crystal	space group	functional	energy of formation [eV per atom]
EuMg(CO3)2	R-3	DFT-r2SCAN	-2.3
CeNi$_{2}$Sn$_{2}$	I4/mmm	DFT-r2SCAN	-0.5
C32H36AsClNO4Rh	P1	r2SCAN+rVV10	-0.1
Rh$_{6}$In$_{3}$Sn$_{2}$B$_{2}$	P-62m	DFT-r2SCAN	-0.5
UPdSn	P6$_{3}$/mmc	DFT-r2SCAN	-0.6
Sc$_{6}$Ru$_{2}$Bi	Immm	DFT-r2SCAN	-0.5
Ba$_{2}$AgAl$_{4}$Ge$_{3}$	P-4m2	DFT-r2SCAN	-0.3
Na3Nd2SbSe6	C2/m	r2SCAN+rVV10	-1.5
Hf$_{2}$AgIn$_{3}$	P4/mmm	DFT-r2SCAN	-0.2
KLi$_{2}$SiF$_{8}$	P-1	DFT-r2SCAN	-3.0
RbVS3	Cmc21	r2SCAN+rVV10	-1.1
NiCu	C2/m	DFT-r2SCAN	0.1
Mg$_{2}$PdSn$_{2}$	C2/m	DFT-r2SCAN	-0.4
ScMnRu$_{2}$C	P4/mmm	DFT-r2SCAN	-0.3
Pd$_{3}$Zn	P6$_{3}$/mmc	DFT-r2SCAN	-0.3
Cu3Te2S2	C2/m	DFT-r2SCAN	-0.1
BaNi$_{2}$In	P6$_{3}$/mmc	DFT-r2SCAN	-0.2
Rb$_{3}$NpSb$_{2}$Te$_{6}$	C2/m	r2SCAN+rVV10	-0.9
Ca$_{2}$IrP$_{2}$	C2/m	DFT-r2SCAN	-1.1
VMoPt$_{4}$	P4/mmm	DFT-r2SCAN	-0.5
Ru$_{2}$NbAl	P4/mmm	DFT-r2SCAN	-0.7
SrMnAuP	P4/nmm	DFT-r2SCAN	-0.9
Sc$_{2}$Te	C2/m	r2SCAN+rVV10	-0.9
BaCdSbCl	P4/nmm	r2SCAN+rVV10	-1.5
Hf$_{2}$Ni$_{2}$Ir$_{4}$B	I4/mmm	DFT-r2SCAN	-0.8
Li$_{5}$H$_{4}$F	R-3m	DFT-r2SCAN	-1.0
NaBCl$_{4}$	I-42m	DFT-r2SCAN	-1.4
Ag$_{4}$Si	P-42$_{1}$c	DFT-r2SCAN	0.1
CsTlZnF4	P21/m	DFT-r2SCAN	-2.5
CoNiP$_{6}$	C2/m	DFT-r2SCAN	-0.4
NaMnICl2	P21/m	r2SCAN+U+rVV10	-1.5
CaMgTi$_{2}$O$_{6}$	C2/c	DFT-r2SCAN	-3.3